DFT results

Formula; Space group; Case; Functional; Remark; Maximum zone-center phonon frequency (no LO-TO splitting) [cm^-1]
ordered In0.25Ga0.75P0.5Sb0.5; Amm2; lattice fixed to that of InGa3P2As2; r²SCAN; without LO-TO splitting; 377